Simulation summary

We ran LAK on r2SCAN geometries on an In atom (neighbours O at 2.04, 2.14, 2.19 and 2.19 Å; nearest metal Zn at 3.13 Å; 1.96 Å from the defect) with the most spin in its sphere at an O vacancy (charge +1; the missing O was bonded to 3 In and 1 Zn; nearest metals Zn at 1.8 Å, In at 2.0 Å, In at 2.3 Å, In at 2.5 Å and Ga at 3.6 Å) in amorphous-phase InGaZnO₄ (remark: a learned potential made the glass; this form is never the stable one in HSE06) and found that its s-projected atomic spin population (PAW sphere) is 0.033 electrons, its p component of the local spin magnetization in the PAW sphere is 0.039 electrons and its local d spin magnetization in the PAW sphere is 0.012 electrons.
We ran LAK on r2SCAN geometries on an O atom (neighbours Ga at 1.90 Å (which has 3 O), In at 2.14 Å (5 O), In at 2.23 Å (6 O), In at 2.49 Å (6 O); 2.81 Å from the defect) at an O vacancy (charge +1; the missing O was bonded to 2 In and 1 Ga; nearest metals Ga at 2.0 Å, In at 2.3 Å, In at 2.4 Å, Ga at 2.9 Å and In at 3.5 Å) in amorphous In-Ga-O with In:Ga = 3:1 (remark: a learned potential made the glass; it may ionize in a larger cell; this form is never the stable one in HSE06) and found that its s-projected atomic spin population (PAW sphere) is 0.008 electrons and its p component of the local spin magnetization in the PAW sphere is 0.037 electrons.
When a Ga atom (neighbours O at 1.81, 1.85, 1.91 and 1.94 Å; nearest metal Ga at 2.87 Å; 3.19 Å from the defect) at interstitial H (charge 0; as H on metal; nearest metals Zn at 1.8 Å, Zn at 1.9 Å, Ga at 2.5 Å, Ga at 3.2 Å and Zn at 3.5 Å) in amorphous Ga-Zn-O with Ga:Zn = 1:1 is calculated with LAK on r2SCAN geometries (remark: a learned potential made the glass; the structure isn't a minimum in HSE06; this form is never the stable one in HSE06), the s-projected atomic spin population (PAW sphere) is -0.002 electrons, the p component of the local spin magnetization in the PAW sphere is -0.002 electrons and the local d spin magnetization in the PAW sphere is 0.001 electrons.
We ran DFT (r2SCAN) on an H atom (neighbours Zn at 1.82 Å (which has 2 O), Zn at 1.83 Å (3 O), Zn at 1.86 Å (3 O); nearest O at 2.83 and 2.91 Å) at an O vacancy holding one H (charge 0; as H on metal; the missing O was bonded to 4 Zn; nearest metals Zn at 1.8 Å, Zn at 1.8 Å, Zn at 2.2 Å, Zn at 2.7 Å and Zn at 3.3 Å) in amorphous Ga-Zn-O with Ga:Zn = 1:5 (remark: a learned potential made the glass; it may ionize in a larger cell; this form is never the stable one in HSE06) and found that its s-projected atomic spin population (PAW sphere) is 0.003 electrons.
When a Ga atom (neighbours O at 1.81, 1.86, 1.89 and 1.90 Å; nearest metal Ga at 2.74 Å; 3.11 Å from the defect) at an O vacancy (charge +1; the missing O was bonded to 3 Ga; nearest metals Ga at 1.7 Å, Ga at 1.8 Å, Ga at 2.1 Å, Ga at 3.1 Å and Ga at 3.1 Å) in amorphous-phase Ga₂O₃ is calculated with DFT (r2SCAN) (remark: a learned potential made the glass; this form is never the stable one in HSE06), the s-projected atomic spin population (PAW sphere) is 0.007 electrons, the p component of the local spin magnetization in the PAW sphere is 0.005 electrons and the local d spin magnetization in the PAW sphere is 0.001 electrons.
We ran DFT (r2SCAN) on an O atom (neighbours Zn at 2.02 Å (which has 4 O), Zn at 2.03 Å (4 O), In at 2.08 Å (4 O), In at 2.29 Å (6 O); 5.34 Å from the defect) at an O vacancy (charge +1; the missing O was bonded to 2 In and 2 Zn; nearest metals Zn at 2.1 Å, Zn at 2.2 Å, In at 2.3 Å, In at 2.6 Å and Zn at 3.3 Å) in amorphous In-Zn-O with In:Zn = 1:2 (remark: a learned potential made the glass; it may ionize in a larger cell; this form is never the stable one in HSE06) and found that its s-projected atomic spin population (PAW sphere) is 0.004 electrons and its p component of the local spin magnetization in the PAW sphere is 0.051 electrons.
When a Zn atom (neighbours O at 1.85, 1.86 and 2.02 Å; nearest metal In at 3.05 Å; 2.39 Å from the defect) at an O vacancy (charge +1; the missing O was bonded to 1 In, 1 Ga and 2 Zn; nearest metals In at 1.8 Å, Zn at 2.4 Å, Zn at 2.4 Å, Ga at 2.7 Å and Zn at 3.4 Å) in amorphous oxide with a metal composition of In:Ga:Zn = 1:1:2 is calculated with LAK on r2SCAN geometries (remark: a learned potential made the glass; this form is never the stable one in HSE06), the s-projected atomic spin population (PAW sphere) is -0.003 electrons, the p component of the local spin magnetization in the PAW sphere is 0.013 electrons and the local d spin magnetization in the PAW sphere is 0.024 electrons.
We ran LAK on r2SCAN geometries on a Ga atom (neighbours O at 1.83, 1.84, 1.85 and 1.85 Å; nearest metal Ga at 2.85 Å; 4.64 Å from the defect) at an O vacancy (charge +1; the missing O was bonded to 3 Ga; nearest metals Ga at 1.7 Å, Ga at 1.8 Å, Ga at 2.3 Å, Ga at 2.7 Å and Ga at 3.4 Å) in amorphous In-Ga-O with In:Ga = 1:5 (remark: a learned potential made the glass; the structure isn't a minimum in HSE06; this form is never the stable one in HSE06) and found that its s-projected atomic spin population (PAW sphere) is 0.003 electrons, its p component of the local spin magnetization in the PAW sphere is 0.003 electrons and its local d spin magnetization in the PAW sphere is 0.000 electrons.
We ran HSE06 on r2SCAN geometries on a Ga atom (neighbours O at 1.81, 1.82, 1.89 and 1.93 Å; nearest metal Ga at 2.98 Å; 4.7 Å from the defect) at an O vacancy (charge +1; the missing O was bonded to 2 Ga and 1 Zn; nearest metals Ga at 1.8 Å, Ga at 1.9 Å, Zn at 2.7 Å, Ga at 3.5 Å and Zn at 3.6 Å) in amorphous In-Ga-Zn oxide (In:Ga:Zn = 1:3:2) (remark: a learned potential made the glass; this form is never the stable one in HSE06) and found that its s-projected atomic spin population (PAW sphere) is 0.001 electrons, its p component of the local spin magnetization in the PAW sphere is 0.002 electrons and its local d spin magnetization in the PAW sphere is 0.001 electrons.
When a Ga atom (neighbours O at 1.87, 1.91 and 1.95 Å; nearest metal Ga at 3.17 Å; 1.51 Å from the defect) with the most spin in its sphere at an O vacancy (charge +1; the missing O was bonded to 2 Ga and 1 Zn; nearest metals Ga at 1.5 Å, Zn at 2.3 Å, Ga at 2.4 Å, Ga at 3.0 Å and Ga at 3.1 Å) in amorphous Ga-Zn oxide (Ga:Zn = 2:1) is calculated with HSE06 on r2SCAN geometries (remark: a learned potential made the glass; this form is never the stable one in HSE06), the s-projected atomic spin population (PAW sphere) is 0.166 electrons, the p component of the local spin magnetization in the PAW sphere is 0.113 electrons and the local d spin magnetization in the PAW sphere is 0.007 electrons.
We ran HSE06 on r2SCAN geometries on a Zn atom (neighbours O at 1.92, 2.00, 2.08 and 2.20 Å; H at 1.87 Å; nearest metal Zn at 2.60 Å; 1.87 Å from the defect) at an O vacancy holding one H (charge 0; as H on metal; the missing O was bonded to 2 In and 2 Zn; nearest metals Zn at 1.9 Å, Zn at 2.1 Å, In at 2.1 Å, In at 2.3 Å and In at 3.7 Å) in amorphous oxide with a metal composition of In:Ga:Zn = 5:1:6 (remark: a learned potential made the glass; this form is never the stable one in HSE06) and found that its s-projected atomic spin population (PAW sphere) is 0.005 electrons, its p component of the local spin magnetization in the PAW sphere is 0.010 electrons and its local d spin magnetization in the PAW sphere is 0.016 electrons.
When a Ga atom (neighbours O at 1.81, 1.85, 1.85 and 1.92 Å; nearest metal Zn at 2.75 Å; 3.08 Å from the defect) at interstitial H (charge 0; as H on metal; nearest metals Zn at 1.8 Å, In at 2.4 Å, Ga at 2.7 Å, In at 3.0 Å and Ga at 3.1 Å) in amorphous In-Ga-Zn oxide (In:Ga:Zn = 10:1:1) is calculated with DFT (r2SCAN) (remark: a learned potential made the glass; this form is never the stable one in HSE06), the s-projected atomic spin population (PAW sphere) is -0.002 electrons, the p component of the local spin magnetization in the PAW sphere is -0.002 electrons and the local d spin magnetization in the PAW sphere is 0.001 electrons.